r2SCAN+rVV10 predicts that monoclinic ordered CsI₂.₅Br₀.₅ [P2₁/m] has a calculated least direct gap of 2.15 eV.

HSE gives Be4TeO7 [F-43m] a calculated least direct gap of 3.67 eV, a density of 4.23 g/cm³ and an energy above competing phases of -71 meV/atom. When Be4TeO7 (F-43m) is measured, the density is 4.2 g/cm³ (cubic, powder, measured density).